Computed values

Experimentally, La2O3 (C-form, Ia-3) has an optical gap of 5.6 eV (film, onset of strong absorption, UV absorption edge). We ran PBE0@PBE on hexagonal La2O3 (-2% axial strain in the [11-20] direction) and found that its calculated smallest direct gap is 6.570 eV.